DFT results

With r²SCAN, we obtain for corundum-type V2O3 ((11-20) biaxial strain, ε = +0.5%) a density of states within about 0.2 eV of the Fermi level of 0.500 states/eV per atom, a spin polarisation near the Fermi level of 100 %, a largest spin moment on one atom of 1.904 μB, an energy relative to the unstrained cell of 0.237 meV/atom and a mean in-plane stress, positive in tension of 0.948 GPa. When unstrained V2O3 (R-3c) is measured, the ordered moment is 1.2 μB (for V).

With r²SCAN, we obtain for the tantalum vanadium silicide TaVSi2 in R-3m a density of states within about 0.2 eV of the Fermi level of 0.695 states/eV per atom and a mean Fermi velocity of 3.920 10⁵ m/s.